Q: What does DFT-r2SCAN give for the (010) surface plane of Ni₃B (space group Pnma) (Ni-terminated, with NiB beneath)?
A: The WF is 4.29 eV.

Task: estimate the DFT-r2SCAN result for the (0001) surface plane of Sc₃N₂ (space group P-3m1) (Sc-terminated, with N beneath).
Answer: WF 4.54 eV

Q: What does DFT-r2SCAN give for the (001) surface plane of PtLaGe (space group I4₁md) (terminated by a half layer of La, with Pt beneath)?
A: The WF is 2.52 eV.

Q: What does DFT-r2SCAN give for the (0001) surface plane of AlPtZr (space group P-62m) (Pt₂Al₃-terminated, with Zr₃Pt beneath)?
A: The WF is 4.76 eV.

Q: What does DFT-r2SCAN give for the (101) surface plane of Pt₂ErSi₂ (space group I4/mmm) (Er-terminated, with Pt beneath)?
A: The WF is 2.68 eV.

Q: What does DFT-r2SCAN give for the (100) surface plane of CoY₃ (space group Pnma) (terminated by 2 Y, with Co beneath)?
A: The WF is 2.91 eV.

Q: What does DFT-r2SCAN give for the (100) surface plane of Cu₄MgY₅ (space group P4/mmm) (terminated by MgCu₃ (out of MgCu₄), with 5 Y beneath)?
A: The WF is 3.99 eV.

Task: estimate the DFT-r2SCAN result for the (20-1) surface of VP2 (space group C2/m) (ending in P over P and V).
Answer: WF 5.00 eV

Task: estimate the DFT-r2SCAN result for the (100) surface plane of Al₈Mn₄Pr (space group I4/mmm) (PrAl₄-terminated, with Al beneath).
Answer: WF 4.04 eV

Q: What does DFT-r2SCAN give for the (102) surface plane of Cu₂ScYAs₄ (space group P4mm) (terminated by a half layer of As, with Cu beneath)?
A: The WF is 4.23 eV.

Task: estimate the DFT-r2SCAN result for the (101) surface plane of RhBaN (space group P4₂/mmc) (Ba-terminated, with RhN₂ beneath).
Answer: WF 2.22 eV

Task: estimate the DFT-r2SCAN result for the (110) surface plane of Mg₁₂Ba (space group I4/mmm) (terminated by a half layer of BaMg₂, with 2 Mg beneath).
Answer: WF 2.93 eV

Q: What does DFT-r2SCAN give for the (001) surface plane of PtMn₅Ti₆ (space group Immm) (Ti₂Mn₂-terminated, with Ti₂Mn₂ beneath)?
A: The WF is 4.48 eV.

Task: estimate the DFT-r2SCAN result for the (10-11) surface plane of TaTiC₂ (space group R-3m) (terminated by a half layer of Ti, with C beneath).
Answer: WF 2.82 eV

Task: estimate the DFT-r2SCAN result for the (001) surface plane of In₄PtRh (space group P4/mmm) (terminated by 2 In, with Rh beneath).
Answer: WF 3.78 eV

Q: What does DFT-r2SCAN give for the (10-11) surface of LaZrNi2Ge2 (space group P-3m1) (ending in Zr over Ni)?
A: The WF is 3.08 eV.

Task: estimate the DFT-r2SCAN result for the (110) surface plane of W₃Si₄ (space group I4/mmm) (W₃Si₄-terminated, with W₃Si₄ beneath).
Answer: WF 4.42 eV

Task: estimate the DFT-r2SCAN result for the (100) surface plane of Zn₄Ba₃Si₂ (space group C2/m) (Ba-terminated, with Zn and Si beneath).
Answer: WF 2.26 eV

Q: What does DFT-r2SCAN give for the (111) surface of beta-LiAl (space group Fd-3m) (ending in Li over Al)?
A: The WF is 3.18 eV.

Task: estimate the DFT-r2SCAN result for the (0001) surface plane of Sc₈CO₃N₃ (space group R-3m) (Sc-terminated, with 3 N beneath).
Answer: WF 1.38 eV

Task: estimate the DFT-r2SCAN result for the (001) surface plane of AlLa (space group Cmcm) (Al-terminated, with La₂Al beneath).
Answer: WF 3.80 eV

Task: estimate the DFT-r2SCAN result for the (111) surface of MnRh (space group Pm-3m) (ending in half a plane of Rh over Mn).
Answer: WF 4.23 eV

Task: estimate the DFT-r2SCAN result for the (001) surface of Sr2NiPt3Al4 (space group P-4m2) (ending in half a plane of Sr over Al).
Answer: WF 2.09 eV

Task: estimate the DFT-r2SCAN result for the (100) surface plane of SnVNi₂ (space group C2/m) (V-terminated, with Ni beneath).
Answer: WF 3.90 eV